First-principles data

[PBEsol] Ag4PtPd4 (space group I4/mmm), +2% strain along the [001] axis, no transverse cell relaxation: DOS near EF (about ±0.2 eV) = 0.549 states/eV per atom, strain energy = 3.888 meV per atom, axial stress under uniaxial loading (tensile positive) = 3.937 GPa
[LDA] GaAuLaSr (space group F-43m): DOS near EF (about ±0.2 eV) = 0.686 states/eV per atom, average electron speed at the Fermi level = 4.764 10⁵ m/s
[PBEsol] Al4Cu2RuIr (space group P3m1): DOS near EF (about ±0.2 eV) = 0.457 states/eV per atom, VRH shear modulus G = 48.35 GPa, E_Hill = 131.6 GPa, elastic constant C11 = 237.6 GPa, elastic constant C12 = 123.8 GPa, elastic constant C13 = 105.1 GPa
[v2-sregTM] Mo4AlSiN2 (space group P-6m2), on the lattice of Ti4AlSiN2: DOS near EF (about ±0.2 eV) = 0.977 states/eV per atom
[rev-vdW-DF2] TiSTe (space group C2/m): DOS near EF (about ±0.2 eV) = 0.334 states/eV per atom
[HISS+SOC] GaZr4Hf (space group P4/mmm): DOS near EF (about ±0.2 eV) = 0.834 states/eV per atom
[rev-vdW-DF2] Sn3AgSr2 (space group Cm): DOS near EF (about ±0.2 eV) = 0.500 states/eV per atom
[HSE06] ZnNb4SiC2 (space group P-6m2): DOS near EF (about ±0.2 eV) = 0.304 states/eV per atom
[LDA] AlAu2Sr (space group R-3m), in the SrPt2Al lattice: DOS near EF (about ±0.2 eV) = 0.491 states/eV per atom, average electron speed at the Fermi level = 7.002 10⁵ m/s
[HSE12s] ZnMgCa (space group I4mm) (remark: doubtful: it relaxed to a cell whose proportions differ from the given one's by over 8%): DOS near EF (about ±0.2 eV) = 0.353 states/eV per atom, average electron speed at the Fermi level = 8.932 10⁵ m/s
[r2SCAN+SOC] RhCr (space group P4/mmm): DOS near EF (about ±0.2 eV) = 0.809 states/eV per atom
[HSE03] AuLa2Sr (space group P4mm): DOS near EF (about ±0.2 eV) = 1.086 states/eV per atom
[LDA] CdRu2Y3 (space group P4/mmm), in the Y3Ru2In lattice: DOS near EF (about ±0.2 eV) = 0.662 states/eV per atom
[rSCAN] ZnIrPt2 (space group Cmmm), in the Pt2NiZn lattice: DOS near EF (about ±0.2 eV) = 0.616 states/eV per atom, average electron speed at the Fermi level = 5.847 10⁵ m/s
[HSE06] Sc4CuC2S (space group P-6m2): DOS near EF (about ±0.2 eV) = 0.316 states/eV per atom
[r2SCAN+rVV10] IrRuTiMg (space group F-43m), (111) biaxial strain, ε∥ = +2%, ε⊥ = 0: DOS near EF (about ±0.2 eV) = 0.673 states/eV per atom, average electron speed at the Fermi level = 4.597 10⁵ m/s, strain energy = 15.70 meV per atom, mean biaxial stress (tension positive) = 8.392 GPa